First-principles data

LAK run on RuNiAl4 (R-3m), palladium-on-ruthenium substitution, sublattice concentration 1/4 (remark: doubtful: it includes the strain energy of another functional's geometry) finished: energy of substitution = -0.64 eV
DFT-LDA run on ScGeSbTe4 (R3m), indium-on-germanium substitution, sublattice concentration 1/4 (remark: doubtful: it includes the strain energy of another functional's geometry) finished: energy of substitution = -0.46 eV
PET-OMat-S (machine-learned potential) run on nickel monoaluminide (P4/mmm), copper-on-nickel substitution, doped at 1 in 16, biaxially strained by -1% in the (001) plane finished: energy of substitution = 0.78 eV
GGA-PBE run on TiCuAl4 (I4/mmm), silicon-on-aluminum substitution, sublattice concentration 1/16 (remark: doubtful: it includes the strain energy of another functional's geometry) finished: energy of substitution = -0.48 eV
PET-OMAD-S+D3(BJ) (machine-learned potential) run on carborundum (P3m1), phosphorus-on-carbon substitution (site 2 of 5), sublattice concentration 1/20 finished: energy of substitution = 1.66 eV
GGA-PBEsol run on LaCu2 (P6/mmm), yttrium-on-lanthanum substitution, sublattice concentration 1/12 finished: energy of substitution = -0.12 eV
GGA-PBEsol run on MgSiO3 (Imm2), Ge substituting for Si (site 1 of 2), 1 in 6 (remark: doubtful: it includes the strain energy of another functional's geometry) finished: energy of substitution = 3.23 eV
MACE-MPA-0 (machine-learned potential) run on InHF2 (P4/mmm), zirconium-on-indium substitution, sublattice concentration 1/8 finished: energy of substitution = -6.36 eV